Computed values

We ran r2SCAN+U and HSE06 on Sc7V9O24 (P1) and found that its low-frequency dielectric constant is 14.2. We ran DFT (r2SCAN) on Ba₂SnOF₆ (Cc) and found that its highest polar LO phonon frequency is 832 1/cm.